DFT results

CePdZn (P-62m, #189) / r²SCAN / Pd–Zn nearest-neighbor distance 2.65 Å / Ce–Pd nearest-neighbor distance 2.99 Å
Sr2CoPdN (P4/mmm, #123) / r²SCAN / Co–N nearest-neighbor distance 1.78 Å / Sr–N nearest-neighbor distance 2.68 Å / Sr–Pd nearest-neighbor distance 3.22 Å
Pd2SnSb (Pmma, #51) / r²SCAN / Pd–Sb nearest-neighbor distance 2.73 Å / Pd–Sn nearest-neighbor distance 2.74 Å
BaMgRh2 (R-3m, #166) / r²SCAN / Mg–Rh nearest-neighbor distance 2.65 Å / Ba–Rh nearest-neighbor distance 2.90 Å